1. monoclinic IrCu5 (C2/m): DFT-r2SCAN m(Ir) 0.35 μB